DFT results

an N dangling bond (backed by three Ga) near the interface of Al2O3 on GaN(0001), 1.1 Å into the GaN from interface 2, the N face, (000-1), of GaN against Al2O3, total charge +1, reaction: among the atoms of N-H + H on an anion, a step that breaks N-H and O-H and forms N-H, Al-O and O-H; HISS (remark: one path at one site in one model; a more direct path may be much lower; not checked against measurements); transition state energy (E_TS) with respect to the isolated neutral DB, gaseous H2 and a hole at the GaN valence band edge: -3.37 eV
N dangling bond (backed by three Ga) near the interface of Al2SiO5 on GaN(0001), 1.1 Å into the GaN from interface 2, the N face, (000-1), of GaN against Al2SiO5, total charge +1, reaction: among the atoms of N-H + H on an anion, a step that breaks N-H, Al-O, O-H, O-Al, Al-O and Al-O and forms N-H, Al-O, O-Al, Al-O, O-Al and O-H; HISS (remark: one path at one site in one model; a more direct path may be much lower; an end point may not be fully relaxed; more than one step, with one saddle converged; not checked against measurements); transition state energy (E_TS) with respect to the isolated neutral DB, gaseous H2 and a hole at the GaN valence band edge: -3.16 eV
near-interface N dangling bond with three Ga back bonds for Si3N4 on polar-oriented GaN, 0.8 Å into the GaN from interface 2, the N face, (000-1), of GaN against Si3N4, total charge +1, reaction: N-H + H on an anion → bare N + H2; HISS (remark: one path at one site in one model; a doubtful saddle; no saddle lies above both ends; a lower spin state wasn't relaxed; not checked against measurements); transition state energy (E_TS) with respect to the isolated neutral DB, gaseous H2 and a hole at the GaN valence band edge: -0.57 eV